Within GGA-PBE, a neutral oxygen vacancy (V_O) (site 4 of 4) in tohdite (HAl₅O₈) (28-atom supercell, referenced to the pure elements) is found to have a defect formation energy of 6.7 eV.

Within GGA-PBE, a neutral Al vacancy in Sc3Al2N5 (space group R-3m) (40-atom cell, from the pure elements) is found to have a defect formation energy of 7.6 eV.

Within PET-OMat-S+D3(BJ) (machine-learned potential), a neutral tellurium vacancy (V_Te) (next to 4 Bi and 2 Sb) in Bi₂Sb₂STe₅ (space group P1̄, no. 2) (30-atom supercell, referenced to the pure elements) is found to have a defect formation energy of 1.7 eV.

Within WC, neutral indium on the phosphorus site (In_P) (next to 3 Ga and 1 In) in ordered In₀.₅Ga₀.₅P (space group P3m1, no. 156) (36-atom supercell, referenced to the pure elements) (remark: doubtful: it includes the strain energy of another functional's geometry) is found to have a defect formation energy of 2.4 eV.

A neutral zirconium interstitial (Zrᵢ) in TiZrPb₂O₆ (space group I4mm, no. 107) (30-atom supercell, referenced to the pure elements) was studied in r²SCAN (remark: doubtful: it includes the strain energy of another functional's geometry), where its defect formation energy equals 0.6 eV.

Within PET-OMAD-S+D3(BJ) (machine-learned potential), a neutral sulfur vacancy (V_S) (site 1 of 2) in Ga₄TeSe₂S (space group P3m1, no. 156) (48-atom supercell, referenced to the pure elements) is found to have a defect formation energy of 3.5 eV.

Within LDA, a neutral sulfur interstitial (Sᵢ) in Mg₂SrCS (space group P3m1, no. 156) (30-atom supercell, referenced to the pure elements) (remark: doubtful: it includes the strain energy of another functional's geometry) is found to have a defect formation energy of -0.8 eV.

A neutral nitrogen vacancy (V_N) (site 1 of 3) in ordered Hf₀.₆Zr₀.₄N (space group C2/m, no. 12) (30-atom supercell, referenced to the pure elements) was studied in MACE-MPA-0 (machine-learned potential), where its defect formation energy equals 3.1 eV.

A neutral germanium vacancy (V_Ge) (site 2 of 5) in ordered Si₀.₅Ge₀.₅ (space group Cm, no. 8) (30-atom host supercell, Si-rich regime) was studied in GGA-PBEsol (remark: doubtful), where its defect formation energy equals 2.2 eV.

A neutral Ni vacancy in B20 NiSi (space group P213) (32-atom cell, Si-rich) was studied in RPBE (remark: doubtful: it includes the strain energy of another functional's geometry), where its defect formation energy equals 0.3 eV.

A neutral titanium vacancy (V_Ti) in TiS₂ (space group P3̄m1, no. 164) (27-atom host supercell, Ti-rich regime) was studied in PET-OMat-S (machine-learned potential) (remark: doubtful: it includes the strain energy of another functional's geometry), where its defect formation energy equals 6.8 eV.

A neutral titanium interstitial (Tiᵢ) in AgTi₃ (space group P6₃/mmc, no. 194) (24-atom host supercell, Ag-rich regime) was studied in GGA-PBEsol, where its defect formation energy equals 0.7 eV.

Within r²SCAN, neutral magnesium on the tin site (Mg_Sn) in chalcopyrite SnMgP₂ (32-atom supercell, referenced to the pure elements) (remark: doubtful: it includes the strain energy of another functional's geometry) is found to have a defect formation energy of 1.4 eV.

Within GGA-PBE, neutral gallium on the lanthanum site (Ga_La) in GaAlYLaO₆ (space group R3, no. 146) (40-atom supercell, referenced to the pure elements) is found to have a defect formation energy of 6.0 eV.

Within WC, a neutral mercury interstitial (Hgᵢ) in Zn₄HgAs₃ (space group P4/mmm, no. 123) (32-atom supercell, referenced to the pure elements) (remark: doubtful: it includes the strain energy of another functional's geometry) is found to have a defect formation energy of 1.1 eV.

A neutral Ga vacancy in Sc2YGaN4 (space group Pmmm) (32-atom cell, from the pure elements) was studied in r²SCAN (remark: doubtful: it includes the strain energy of another functional's geometry), where its defect formation energy equals 5.9 eV.